InVO3 [R3c], -3.6% uniaxial strain along [0001], other dimensions held by DFT (PBEsol) => D(E) averaged from about 0.2 eV below to about 0.2 eV above EF 0.561 states/eV per atom, near-EF spin polarization 94.74 %, maximum site-projected spin moment 1.410 μB, σ_uniaxial (tensile > 0) -6.798 GPa
L12-ordered CoNi3 by DFT (PBEsol) => magnetic moment 0.9 μB per atom [lab value: CoNi3 (Fm-3m): saturation moment per atom = 0.9 μB (extrapolated to 0 K and infinite field, magnetic induction)]
WTa3S3Se5 [Pm] by vdW-DF => average volume per atom 23 Å³/atom
hexagonal GaN, under biaxial strain of -1% in the (0001) plane by GW (G₀W₀@PBE) => computed bandgap 2.9 eV [lab value: unstrained GaN (wurtzite, P63mc): band gap = 3.39 eV (298 K)]
chalcopyrite ZnGeAs2 [I-42d] by WC => G_Hill 38.94 GPa, Hill-averaged Young's modulus 99.45 GPa, c11 109.2 GPa, c12 56.72 GPa, c13 56.82 GPa, c33 109.4 GPa
tetragonal C2GeRe6Si [P4/mmm, No. 123] by MS2 (remark: doubtful: it includes the strain energy of another functional's geometry) => E_f 0.6 eV atom⁻¹
monoclinic GeO8SiSn2 [Pm, No. 6], under biaxial strain of +1.5% in the (001) plane by DFT-LDA => hole effective mass (harmonic mean over directions) 1.509 m_e
trigonal Al5As6Ga [P31m, No. 157] by PBE0@PBE => computed bandgap 2.7 eV
MnFePd3Pt3 [Amm2], on the lattice of MnFePd3Ni3 by DFT (PBEsol) => magnetic moment 1.0 μB per atom
orthorhombic Ba3O9SnTi2 [Cmmm, No. 65], [100] axis strained uniaxially by +2.4% by SevenNet-0 (machine-learned potential) => average volume per atom 14 Å³/atom
tetragonal CdTe3Zn2 [I-4m2, No. 119], shear strain of +4.5% between the [001] and [110] directions by DFT (PBEsol) => lowest Γ-point phonon frequency excluding acoustic modes (imaginary reported as negative) 37.23 cm^-1
hexagonal AsKSn [P63mc, No. 186] by PET-OMAD-S+D3(BJ) (machine-learned potential) => c44 22.17 GPa, Poisson's ratio νH in the Hill approximation 0.255, vL (polycrystal) 3.567 km/s, shear sound speed (polycrystalline) 2.046 km/s, ΘD (elastic) 220.4 K
rhombohedral Al3Ni [R-3m, No. 166] by DFT (PBE) => D(E) averaged from about 0.2 eV below to about 0.2 eV above EF 0.310 states/eV per atom, average Fermi velocity 6.887 10⁵ m/s
monoclinic Ni3Sn4 [C2/m, No. 12], [010] axis strained uniaxially by -1% by PET-MAD-S 1.6 (machine-learned potential) => energy relative to the unstrained structure 0.613 meV per atom, σ_uniaxial (tensile > 0) -1.076 GPa
β-AsCrO4 by r2SCAN meta-GGA => maximum site-projected spin moment 2.890 μB
NiAl2 [P-3m1], +0.5% biaxial strain in the (0001) plane by SevenNet-0 (machine-learned potential) (remark: without LO-TO splitting) => highest phonon wavenumber at q = 0 (without LO–TO splitting) 399 cm^-1